Within rMS-RPBEl, the (110) surface plane of Mg2RhZr (P4mm) (4.6 Å slab) is found to have a D(E) averaged from about 0.2 eV below to about 0.2 eV above E_F of 0.771 states/eV per atom.
Within rev-vdW-DF2, La2Pd6P (R-3m) is found to have a D(E) averaged from about 0.2 eV below to about 0.2 eV above E_F of 0.559 states/eV per atom.